Simulation summary

## ZnNiAl$_{4}$O$_{8}$ (F$\bar{4}$3m, no. 216)
r2SCAN+U results
crystallographic density D$_{x}$: 4.52 g/cm^3
E$_{hull}$ (compound itself excluded from the hull): 31 meV per atom

## BaBeGe (P6$_{3}$/mmc, no. 194)
GGA-PBEsol results
crystallographic density D$_{x}$: 5.07 g/cm^3
electronic DOS g(E$_{F}$): 0.42 per eV per atom

## MgAl$_{3}$GeN$_{5}$ (P2$_{1}$, no. 4)
r²SCAN results
crystallographic density D$_{x}$: 3.78 g/cm^3
E$_{hull}$ (compound itself excluded from the hull): 12 meV per atom
cohesive energy: 5.29 eV/atom

## SnAsTe3 (P21/m)
r²SCAN results
crystallographic density D$_{x}$: 5.94 g/cm^3
E$_{hull}$ (compound itself excluded from the hull): 35 meV per atom
cohesive energy: 2.66 eV/atom
electronic DOS g(E$_{F}$): 0.39 per eV per atom

## Ba$_{11}$Zr$_{5}$Sb$_{6}$O$_{33}$ (R3m, no. 160)
r²SCAN results
crystallographic density D$_{x}$: 6.42 g/cm^3
E$_{hull}$ (compound itself excluded from the hull): 56 meV per atom
cohesive energy: 5.74 eV/atom

## Be$_{7}$SiN$_{6}$ (Pmm2, no. 25)
r²SCAN results
crystallographic density D$_{x}$: 2.89 g/cm^3
E$_{hull}$ (compound itself excluded from the hull): 91 meV per atom
cohesive energy: 5.46 eV/atom

## Ba$_{3}$Hg$_{3}$Sb$_{4}$ (I$\bar{4}$3d, no. 220)
r²SCAN results
crystallographic density D$_{x}$: 7.66 g/cm^3
E$_{hull}$ (compound itself excluded from the hull): 36 meV per atom
cohesive energy: 2.53 eV/atom

## Ba$_{3}$LaLu$_{2}$ScO$_{9}$ (I4mm, no. 107)
r²SCAN results
crystallographic density D$_{x}$: 6.85 g/cm^3
E$_{hull}$ (compound itself excluded from the hull): 5 meV per atom
cohesive energy: 6.49 eV/atom